Calculated properties

HSE06 on r²SCAN geometries gives an O atom (bonded to 3 Ga; 3.04 Å from the defect) at an O vacancy (charge 0; the missing O was bonded to 1 In and 2 Ga; nearest metals Ga at 1.5 Å, In at 1.9 Å, Ga at 2.4 Å, In at 3.2 Å and Ga at 3.6 Å) in amorphous In-Ga oxide (In:Ga = 1:2) (remark: such values missed their lab check; a learned potential made the glass) a ¹⁷O quadrupole coupling constant (C_Q) of 5.66 MHz. B3LYP-D4/C-PCM predicts that Ga–O bond cleavage by H3PO4 in the gallium silicate cluster model Ga(OH)2(H2O)-OSi(OH)3 in aqueous solution (3 further explicit waters, etchant at 1 mol/L, a path on which the metal first binds the new group) (remark: this method missed its lab check; the metal has fewer neighbors than in many solids, so may react far more easily than its film; the metal may hold too few waters; ωB97M-V's barriers on metals are below measured ones; forms with a further bridge, which can be much lower, were left out) has a Gibbs free energy rise ΔG (25 °C, between the two barrier-defining points of ωB97M-V) of 21.9 kJ/mol.